1. BaRu2O6 (space group Pbam): SCAN+rVV10 N(E) within ~0.4 eV of E_F 0.646 states/eV per atom
2. HfZrIrCo (space group F-43m): PBEsol+DMFT (remark: not the ground state) largest long-lived d-shell local moment in the paramagnetic state 0.805 μB, maximum short-time (τ = 0) d-shell moment 1.546 μB, quasiparticle mass enhancement 1/Z 1.816
3. Zn2SnO4 (space group Cmmm), (110) surface, 9.6 Å film: LDA EA 5.46 eV [measured: Zn2SnO4 (Fd-3m): electron affinity 4.1 eV]
4. BaZn2AlSn(100) (space group I4mm), film thickness 4.6 Å: HSE12+SOC (remark: doubtful: it includes the strain energy of another functional's geometry) surface energy σ 0.77 J/m²